Calculations on a sheet of LaYC2I2 in Cm (2 layers) with optB88-vdW (remark: doubtful) yield a work function of 4.68 eV.